DFT results

At the HSE06 hybrid DFT level, rhombohedral Hf2FeLiO6 (#146) (using the LiFeTi2O6 cell parameters) (remark: doubtful: the result may have an error that comes from the set-up or the analysis) shows a mean distance from the Hf site to its first shell of neighbours of 2.020 Å.